Computed values

1. Fe2In (space group P-3m1, #164): PET-OMat-S (machine-learned potential) volume 15 Å³ per atom